As1 Nb1 O5 [No. 85] (T/K = 600) was studied in r2SCAN, where its lattice thermal conductivity equals 4.5 W/(m K), its isotopically pure lattice thermal conductivity equals 4.5 W/(m K), its lattice thermal conductivity in 100 nm grains equals 3.6 W/(m K), its lattice thermal diffusivity equals 1.5 mm²/s, its isochoric heat capacity equals 2.95 MJ/(m³ K) and its heat capacity weighted anharmonic linewidth percent of frequency equals 3.0.

Within r2SCAN, B2 Pr1 Ru3 [No. 191] is found to have a resistivity rise at 300 K of 0.37 % per K, a resistivity at 77 K of 5.7 μΩ cm, a resistivity of 8nm wire along best of three axes at 300 K of 31 μΩ cm, a current weighted mean free path at 300 K of 3.5 nm, a Drude lifetime at 300 K of 6.8 fs and an electronic thermal conductivity by Wiedemann Franz at 300 K of 21 W/(m K).

Ga1 Ge1 Li1 O4 [No. 148] (T/K = 600) was studied in r2SCAN, where its cubic forces at classical thermal displacements percent of harmonic equals 23, its four phonon percent of heat carrying phonons scattering equals 19 and its tunnelling percent of conductivity equals 21.

Within HSE06 + spin-orbit coupling, electrons in Cl6 Rb2 Se1 [No. 225] is found to have a highest power factor over relaxation time (300 K) of 12 ×10¹⁰ W/(m K² s), a highest power factor over relaxation time (600 K) of 29 ×10¹⁰ W/(m K² s) and a highest power factor over relaxation time (900 K) of 42 ×10¹⁰ W/(m K² s).